Computed values

crystal; symmetry; theory; remark; highest phonon wavenumber at q = 0 (without LO–TO splitting) [cm-1]
rhombohedral TiCrCN; R3m; SevenNet-0 (machine-learned potential); "not the ground state; without LO-TO splitting"; 796
tetragonal ZnGa6SiN8; P-42m; DFT-PBEsol; without LO-TO splitting; 800
orthorhombic GaAlAsSb; Pmm2; DFT-PBEsol; without LO-TO splitting; 342
monoclinic HfSnSi2O8; P2; DFT-PBE; without LO-TO splitting; 884